DFT results

Q: What does GGA-PBE give for Fe_{Al} in Ta3AlC2 [P63/mmc] (doped with 25% iron)?
A: The density of states within about 0.4 eV of the Fermi level is 0.315 states/eV per atom, the spin polarisation near the Fermi level is 1.13 %, the net spin moment of the cell is 1.662 μB and the largest spin moment on one atom is 1.688 μB.

Q: What does r²SCAN+rVV10 give for TiMoN2 [P-6m2]?
A: The density of states within about 0.2 eV of the Fermi level is 0.283 states/eV per atom and the mean Fermi velocity is 2.184 10⁵ m/s.

Task: estimate the GGA-PBEsol result for Ta_{Hf} (q = 0) in Hf2Ta3C5 [Immm] (30-site supercell).
Answer: density of states within about 0.4 eV of the Fermi level 0.280 states/eV per atom

Task: estimate the GGA-PBE result for AlAs.
Answer: theoretical widest gap near the Fermi level 1.499 eV and theoretical gap between filled and empty levels 1.499 eV
Measurements on it find a band gap of 2.16 eV (approximate).

Q: What does GGA-PBEsol give for Mg2GaAl3O8 [R-3m]?
A: The formation energy is -2.8 eV/atom.

Q: What does HSE06+D3(BJ) give for LuScSi2O7 [C2]?
A: The theoretical widest gap near the Fermi level is 6.708 eV and the theoretical gap between filled and empty levels is 6.708 eV.

Task: estimate the LDA result for a 2D form of 1T-SnSe2 (5 layers thick).
Answer: electron affinity 5.6 eV
As measured, SnSe2 (P-3m1) has an electron affinity of 5.18 eV (n-type).

Q: What does PBE+D3(BJ) give for a 2D form of BiSbTe3 [P2/m] (2 layers thick)?
A: The ionization energy is 4.8 eV.

Q: What does PET-OMat-S (machine-learned potential) give for In2NAs [Pmc21]?
A: The formation energy is 0.0 eV/atom.

Q: What does SevenNet-l3i5 (machine-learned potential) give for IrRu2Fe6Ni3 [Cmmm]?
A: The highest zone-centre vibration of the computed cell is 295.6 cm⁻¹.

Task: estimate the PW91 result for a 2D form of TiSnS2TeSe (remark: doubtful).
Answer: work function 5.7 eV

Task: estimate the GGA-PBEsol result for a (010)-oriented surface of PtCu2 [P21/m] (thickness t = 6.8 Å).
Answer: density of states within about 0.2 eV of the Fermi level 0.503 states/eV per atom

Q: What does SCAN give for hcp Al?
A: The density of states within about 0.2 eV of the Fermi level is 0.401 states/eV per atom and the mean Fermi velocity is 15.62 10⁵ m/s.

Task: estimate the HSE result for a (001)-oriented surface of LuGaO3 [C2/m] (thickness t = 11.9 Å).
Answer: ionization energy 7.4 eV

Task: estimate the r²SCAN result for the (100) surface of TiVO4 [P-421m] (4.6 Å film).
Answer: density of states within about 0.2 eV of the Fermi level 0.249 states/eV per atom, spin polarisation near the Fermi level 100 % and largest spin moment on one atom 0.713 μB

Q: What does LDA give for a (110)-oriented surface of B2 CoFe (thickness t = 7.9 Å) (remark: doubtful: it includes the strain energy of another functional's geometry)?
A: The surface energy is 3.1 J/m2.